Simulation summary

Eu3 F5 I1 (space group P$\bar{6}$m2, no. 187) / r2SCAN+U, with Eu²⁺ and U = 5 eV / lowest-lying empty 4f level position calculated with r2SCAN + Hubbard U 12.1 eV / top of the occupied 4f states (r2SCAN+U) 1.6 eV
BaOs2O6 (space group C2/m) / r2SCAN meta-GGA / V/N 14.7 Å³ per atom